Computed values

| compound | symmetry | case | functional | remark | result |
|---|---|---|---|---|---|
| Y6AsPS4 | C2/m | - | DFT-r2SCAN | - | mean distance from As to its 6 nearest neighbours 2.828 Å; mean distance from P to its 6 nearest neighbours 2.777 Å |
| Al3Ga3TeSe2S3 | P31m | -2% (0001) biaxial strain | r²SCAN+D3(BJ) | - | volume 24 Å³/atom |
| beryllium zinc cadmium sulfide (BeZnCd2S4) | P-42m | - | SevenNet-0 (machine-learned potential) | - | elastic Debye temperature 295.9 K |
| zinc blende gallium nitride | - | -3% (110) biaxial strain | DFT-PBEsol | - | energy relative to the unstrained cell 26.70 meV/atom; mean in-plane stress, positive in tension -12.67 GPa |
| Y-Hf-Ir compound YHfIr2 | P4/mmm | - | SevenNet-l3i5 (machine-learned potential) | - | elastic constant C44 28.40 GPa; Poisson's ratio (Hill average) 0.406; longitudinal speed of sound in a polycrystal 3.729 km/s; transverse speed of sound in a polycrystal 1.485 km/s; elastic Debye temperature 187.1 K |
| MgK2GeTe4 | I-42m | cell parameters taken from K2MgSnTe4 | PET-OMAD-S (machine-learned potential) | without LO-TO splitting | top optical phonon 254 cm-1 |
| zinc blende beryllium selenide | - | +1.2% (111) biaxial strain | DFT-r2SCAN | - | energy relative to the unstrained cell 2.840 meV/atom; mean in-plane stress, positive in tension 2.222 GPa |
| Cd2GeS4 | I-42m | - | DFT-HSE06 | - | computed band gap 3.0 eV |
| titanium lead boride (Ti3PbB) | Pm-3m | cell parameters taken from Ti3GaB | DFT-PBEsol | - | density of states within about 0.2 eV of the Fermi level 0.683 states/eV per atom; largest spin moment on one atom 0.000 μB |
| CdHe2SnF6 | Fm-3m | - | DFT-PBEsol | - | Poisson's ratio (Hill average) 0.354 |
| gallium aluminum arsenide (GaAl4As5) | Cm | - | AM05 | doubtful | mean electron mass 0.33 m_e |
| silver aluminum boride (AgAlB4) | P6/mmm | - | DFT-r2SCAN | - | density 5.213 g/cm³; mean distance to the nearest neighbour 2.000 Å; lattice constant a 3.024 Å; lattice constant c 7.162 Å; mean distance from the Ag site to its 12 nearest neighbours 2.696 Å |
| barium aluminum niobate | Fm-3m | - | optPBE-vdW | doubtful | mean electron mass 1.12 m_e |
| Ti-Ni-Pd compound Ti2Ni5Pd | I4/mmm | - | DFT (LDA) | doubtful: it includes the strain energy of another functional's geometry | energy of mixing from TiNi3 and TiPd3 in the Pm-3m structure 34.31 meV/atom |
| CsCl-type RuTi | - | - | DFT-PBEsol | without LO-TO splitting | top optical phonon 230 cm-1 |
| SnAgCuSrSSe3 | P1 | - | DFT-r2SCAN | - | energy of formation -0.8 eV/atom |
| Cd7Sn | Fm-3m | - | DFT-PBEsol | - | bulk modulus 57 GPa |
| MgCuZn2 | I-4m2 | on the lattice of MgAgZn2 | DFT-HSE06 | - | density of states within about 0.2 eV of the Fermi level 0.216 states/eV per atom; mean Fermi velocity 11.97 10⁵ m/s |
| francium rubidium iodide (FrRb2I3) | P-3m1 | - | DD-RSH-CAM+SOC | - | computed band gap 6.0 eV |
| CsNaMg2Bi2 | P4mm | - | DFT-PBEsol | - | energy of formation -0.4 eV/atom |
| NaH3N3C3O3Cl | R3m | -0.75% (0001) biaxial strain | r²SCAN+D4 | without LO-TO splitting | top optical phonon 3291 cm-1 |
| Pd-V compound PdV | Pm-3m | - | DFT-HSE06 | - | density of states within about 0.2 eV of the Fermi level 0.730 states/eV per atom; largest spin moment on one atom 2.452 μB |
| Mg-La-Pt compound MgLaPt | P4/nmm | - | DFT-PBEsol | - | phonon-limited resistivity at 300 K 32 μΩ cm |
| cadmium sulphate | Cmcm | cell parameters taken from MgSO4 | HSE06+BSE | - | refractive index at 589 nm with excitons 1.791 |